DFT results

Compound, Symmetry, experiment, Functional, Result
cubic perovskite BaMoO3, -, -, r²SCAN, maximum on-site magnetic moment 0.82 μ_B; saturation magnetization 0.00 T; magnitude of the spin polarisation P at the Fermi energy 0.0 %
La2NiFeO6, C2/m, -, r²SCAN, maximum on-site magnetic moment 3.59 μ_B; saturation magnetization 0.00 T; energy gain of the FM state over the most stable alternative spin configuration -13 meV per magnetic atom
tetragonal Nb2Tc3Fe, P4/mmm, -, r²SCAN, maximum on-site magnetic moment 3.12 μ_B; saturation magnetization 0.45 T; magnitude of the spin polarisation P at the Fermi energy 53 %; energy gain of the FM state over the most stable alternative spin configuration 16.6 meV per magnetic atom
rhombohedral molybdenum(III) fluoride, R-3c, "ordered moment 3 μB (rhombohedral VF3 type, for Mo, approximate, neutron diffraction)", HSE, maximum on-site magnetic moment 1.71 μ_B; saturation magnetization 0.00 T